DFT results

Nb$_{18}$Ga$_{11}$Sn (C2, monoclinic), dilute Sn impurity by DFT-r2SCAN → enthalpy of solution of the dopant 0.06 eV, dopant relaxation volume 7.8 Å3, dopant–vacancy binding energy 0.62 eV